First-principles data

Ti2Ag2C [R-3m] | MACE-MPA-0 (machine-learned potential) | formation enthalpy: -0.42 eV/atom
Ga3Sb2 [P-3m1] | DFT (r2SCAN) | density of states N(E) averaged over approximately EF ± 0.2 eV: 0.336 states/eV per atom | isotropically averaged Drude plasma energy: 5.084 eV | bare in-plane plasma frequency ωp,ab: 5.002 eV | Drude ħω_p (c-axis component): 5.244 eV | directionally averaged resistivity–mean free path product: 17.98 10⁻¹⁶ Ω m² | ρ0λ within the basal plane: 18.35 10⁻¹⁶ Ω m²
TaPd [P4/nmm], -3% biaxial strain in the (001) plane | DFT (r2SCAN) (remark: doubtful) | average band velocity magnitude at EF: 4.815 10⁵ m/s
LaIrZn [P-6m2, #187], +0.8% uniaxial strain along [1-100] | PET-MAD-S 1.6 (machine-learned potential) (remark: without LO-TO splitting) | highest-frequency Γ mode without LO–TO splitting: 201 cm^-1
Mg2Sc6O [Fm-3m, #225] | DFT-PBEsol | polycrystalline Poisson's ratio ν (Hill average): 0.232 | aggregate compressional wave velocity VP: 6.375 km/s | isotropic aggregate VS: 3.764 km/s | elastic-constant Debye temperature TD: 455.2 K
Au5Cu3 [P4/mmm, #123] | DFT (r2SCAN) | resistivity ρ at 300 K: 3.6 uOhm cm
Pb3Bi2S6 [R-3m, #166] | r²SCAN+rVV10+SOC | electron effective mass m*: 0.31 m₀
BaRu2C2 [I4/mmm, #139], on the lattice of BaFe2C2 | DFT-PBEsol | density of states N(E) averaged over approximately EF ± 0.2 eV: 0.670 states/eV per atom
MgCd3Sn2O8 [R-3m, #166] | DFT-PBEsol (remark: without LO-TO splitting) | highest-frequency Γ mode without LO–TO splitting: 659 cm^-1
Sr6AlFeO2 [Fm-3m, #225], -1.5% uniaxial strain along [111] | hybrid DFT (HSE06) (remark: doubtful: the run may have ended in a false, metastable or unconverged electronic or spin state) | largest local magnetic moment (spin contribution): 3.438 μ_B
delafossite silver aluminium oxide [R-3m, #166] | hybrid DFT (HSE06) | calculated Eg (direct): 4.199 eV
In2Al3As5 [I-4m2], at 1 GPa | r²SCAN+D3(BJ) | calculated Eg (direct): 1.493 eV